* clean, dimerized Si0.5Ge0.5(100) with p(2x2) dimer buckling, Si atom (in SiH3; bonded to 3 H, and to Ge of the surface) of reacted trisilylamine (split into SiH3 (on Ge) and H6NSi2 (on Si)), coverage 0.82 per nm²: PBEsol ΔSCF on r2SCAN+rVV10 geometries (remark: its lab check passed, but had no case like this; one random arrangement of the alloy; other products may be lower) Si 2p3/2 binding energy (referenced to the vacuum level of the adsorbate-free surface, calibrated to one measured line) 105.04 eV, XPS chemical shift of Si 2p3/2 from the substrate component 0.75 eV
* clean β-Si3N4(0001) surface, surface Si atom (bonded to 4 N; 0.6 Å below the adsorbate-free surface's top heavy atom) beside reacted NF3 (split into N (on N) and 3 × F (on Si)), coverage 0.67 per nm²: r2SCAN ΔSCF on r2SCAN+rVV10 geometries (remark: its lab check passed, but had no case like this; the surface is metastable, as it has a lower form; other products may be lower) Si 2p3/2 binding energy (referenced to the vacuum level of the adsorbate-free surface, calibrated to one measured line) 107.54 eV, XPS chemical shift of Si 2p3/2 from the substrate component 0.73 eV, Si 2p3/2 BE shift from the substrate line (initial-state part only) 0.96 eV, final-state relaxation term in BE(Si 2p3/2) − BE(substrate Si 2p3/2) -0.23 eV